Within DD-PBE0 on HSE06 geometries, Ti on In's site next to interstitial O in bixbyite In2O3 (space group Ia-3) (charge +2, spin 1/2, on the In site with 6 O at a mean 2.19 Å, about C1 symmetry, nucleus: In with 6 O at 2.10 to 2.31 Å, 4.52 Å from the atom with the most spin) is found to have a NQCC of ¹¹⁵In of 201 MHz and a net unpaired spin inside the atomic Voronoi polyhedron of -0.001 electrons.